Computed values

1. Si(001)-(2×1):H surface with SB steps of the nonrebonded type, bare only at the reaction site, reaction PH2* + H* → PH* + H2(g) (elimination from an adsorbed fragment; the group's H leaves with the other site's H, and its P atom bonds to that site) at two neighbouring atoms of a step's edge (Si-PH2 and Si-H), 4.73 nm² slab cell: transition-state theory on RPBE//r2SCAN+rVV10 (remark: not checked against measurements) log10 of the rate constant of crossing the barrier in s⁻¹ (400 °C) -2.7, log10 of the rate constant of crossing the barrier in s⁻¹ (600 °C) 1.1, log10 of the rate constant of crossing the barrier in s⁻¹ (800 °C) 3.5, log10 of the rate constant of crossing the barrier in s⁻¹ (1000 °C) 5.2